DFT results

At the PET-OMat-S (machine-learned potential) level, a (100)-oriented YNi2B2C surface [#139] (7.1 Å film) shows a surface energy γ of 2.04 J/m2.
According to DFT-LDA, a (311)-oriented cubic SrF2 surface [#225] (5.3 Å film) (remark: doubtful: it includes the strain energy of another functional's geometry) has a surface energy γ of 1.02 J/m2. In the lab, SrF2 (fluorite, Fm-3m) shows a surface energy of 0.26 J/m² (controlled cleavage).
According to DFT (PBEsol), a (11-20)-oriented Li4AgCuSb2 surface [#160] (11.5 Å film) (remark: doubtful: it includes the strain energy of another functional's geometry) has a surface energy γ of 0.59 J/m2.
According to PET-OMat-S (machine-learned potential), a (010)-oriented Ga3Sn surface [#8] (5.2 Å film) has a surface energy γ of 0.34 J/m2.